Computed values

LaAuO<sub>2</sub> (R-3m, rhombohedral) | DFT (r2SCAN) | bulk modulus K: 106 GPa
Pb15FeS48 (Cm) | r²SCAN+rVV10 | bulk modulus K: 18 GPa
Sc<sub>5</sub>As<sub>4</sub>S (Immm, orthorhombic) | DFT (r2SCAN) | bulk modulus K: 94 GPa
Ti<sub>5</sub>MnCo<sub>6</sub> (Immm, orthorhombic) | DFT (r2SCAN) | bulk modulus K: 163 GPa